Simulation summary

Q: What does rev-vdW-DF2 give for Cu(cyclo[CCHCHCHCH])(P(CH3)3) adsorbed on Al/Cu-terminated θ-CuAl2(101) (remark: this method missed its lab check)?
A: The formation energy referenced to solid Cu and gas-phase CH4, PH3 and H2 is 6.11 eV.